crystal	symmetry	system	theory	work function [eV]
ZrSnSe4	C2/m	sheet, 4 layers	DFT (LDA)	6.06